1. FeRh4AuGa2 in P4/mmm, on the lattice of FeRh4CuGa2: r2SCAN density of states within about 0.2 eV of the Fermi energy 0.490 states/eV per atom, spin polarisation near the Fermi level -58.33 %, largest local spin magnetic moment μ_spin 3.354 Bohr magnetons
2. spinel CoFe2O4 in Fd-3m, #227: r2SCAN largest local spin magnetic moment μ_spin 4.132 Bohr magnetons
3. Ta2Te8ICl in C2, #5: r²SCAN+D3(BJ) calculated minimum direct band gap 0.487 eV
4. SrCa2As2 in P-3m1, #164: PBEsol electron effective mass 0.66 m_e
5. In5GaAs3Sb3 in Pmm2, #25: LAK (remark: doubtful: the gap is so narrow that the bands may be crossed or inverted) calculated minimum direct band gap 0.126 eV
6. Zn4Ag4Bi3Sb in I4mm, #107: PET-OMAD-S (machine-learned potential) cell volume per atom 20.5 Å^3/atom
7. NbRuCoPt in Pmmm, +1.5% biaxial strain in the (001) plane: r2SCAN cell length a 3.798 Å, b-axis lattice constant 3.828 Å, c 3.908 Å, D_calc 13.09 g/cm3, average nearest-neighbor distance ⟨dNN⟩ 2.696 Å, shortest Nb nearest-neighbour distance 2.696 Å
8. WGaCl6 in F-43m: r2SCAN cell length a 9.649 Å, D_calc 3.447 g/cm3, average nearest-neighbor distance ⟨dNN⟩ 2.460 Å
9. TiSn3O8 in Immm, +1% biaxial strain in the (001) plane: MACE-MPA-0 (machine-learned potential) cell volume per atom 12.3 Å^3/atom
10. SbTe in Fm-3m, #225: SCAN cell volume per atom 30.6 Å^3/atom
11. Ru3CuAl2 in P3m1, #156: HSE06 bulk modulus B 207 GPa
12. TaPt2Se4STe in Cm, #8: r2SCAN density of states within about 0.2 eV of the Fermi energy 0.413 states/eV per atom